Simulation summary

## 5-atom palladium cluster on the (0001) surface of titanium, lowest-energy geometry found, no chemical reaction with the support
RPBE results
remark: the same calculation in r2SCAN+rVV10 missed its lab check; a larger cell may hold a lower, longer shape; the slab's magnetism may be an artefact
binding energy per atom against isolated adatoms (positive if bound): 0.05 eV
energy to detach one atom as an isolated adatom: 0.10 eV
binding energy per atom against free atoms (positive if bound): 4.29 eV
energy to split into adsorbed clusters of 3 and 2 atoms: 0.03 eV

## bare Ru(0001) slab, one impact of a neutral 50 eV Ar atom, perpendicular incidence, impact site 0.1 Å from the centre of the largest hollow among the top atoms, path missing one top Ru by 1.46 Å and another top Ru by 1.58 Å, slab temperature 0 K, at the time of peak projectile force
r²SCAN molecular dynamics results
remark: one trajectory, not a mean
force on the projectile: 52.5 eV/Å
distance from the projectile to the nearest Ru atom: 1.52 Å
depth of the projectile (below the host's highest atom, negative above it): 0.68 Å
kinetic energy of the projectile: 2.08 eV

## F adsorbed on clean Au(111), coverage 4.6 nm⁻², 0.87 nm² supercell
r²SCAN+rVV10 results
remark: this method missed its lab check on level shifts
work function: 6.54 eV
change in work function from the unmodified surface: 1.27 eV

## SiHCl3(ads) → SiHCl2(ads) + Cl(ads) on Mo3Si(110) (Si termination, I precoverage 5.9 nm⁻²), supercell area of 1.35 nm²
optB88-vdW//rev-vdW-DF2 results
remark: the same calculation in rev-vdW-DF2 missed its lab check on clean surfaces' barriers; the layer rearranges into a higher form than its reference, and a lower one may exist; only an estimate, as no saddle converged; it binds differently on the clean surface; the clean surface's value is doubtful
energy of the transition state less that on the clean surface, both relative to the gas: 2.20 eV

## monoclinic zirconium oxide (P2_1/c), substitutional Nb impurity at the Zr site complexed with a substitutional Sr impurity at the Zr site (NbZr–SrZr), charge 0, spin 1/2, about C1 symmetry, nucleus: Nb with 7 O at 1.83 to 2.30 Å, part of the defect, 3.92 Å from the atom with the most spin
DFT-HSE06 results
remark: not checked against measurements; this charge is never the stable one; the sign means little, as η is near 1
quadrupole coupling eQVzz/h of ⁹³Nb: 85.1 MHz
field-gradient asymmetry η: 0.96

## Si vacancy near the interface of HfO2/SiO2 on Si0.75Ge0.25(001) strained in-plane to Si, distance into Si0.75Ge0.25 from interface 4 of 7.3 Å, interface 4 being the lower (001) face of Si0.75Ge0.25 against SiO2, neighbours 1 Ge + 3 Si
DFT-HSE06 results
remark: one site in one model; this method missed its lab check
isotropic Ge-73 hyperfine coupling of the atom with the most spin (charge state 0): -77.0 MHz

## surface-hydroxylated bixbyite-structured In2O3(111) bearing 3.4 bridge-bonded OH per nm², surface In atom (bonded to 5 O, and to O of the adsorbate; 1.4 Å below the adsorbate-free surface's top heavy atom; one of 2 alike) beside the adsorbed product of the step OH* + CF3COOH → O2CCF3* + H2O, 0.56 nm⁻² coverage
r²SCAN ΔSCF on r²SCAN+rVV10 geometries results
remark: its lab check passed, but had no case like this; its calibration, in a metal, may not carry over; the product may have lower forms
core-level In 3d5/2 binding energy (from the vacuum level of the adsorbate-free surface, calibrated to one measured line): 448.45 eV

## reaction ZrCp2Cl2* + AlI2* → ZrCp2Cl* + AlClI2* on Al-terminated D023-ZrAl3(110)
harmonic transition-state theory on rev-vdW-DF2 results
remark: this method missed its lab check on barriers; a lower minimum lies just before the saddle
log10 of the forward rate constant in s⁻¹ (200 °C, per site at unit coverages): 13.0
log10 of the forward rate constant in s⁻¹ (300 °C, per site at unit coverages): 12.8
log10 of the forward rate constant in s⁻¹ (400 °C, per site at unit coverages): 12.6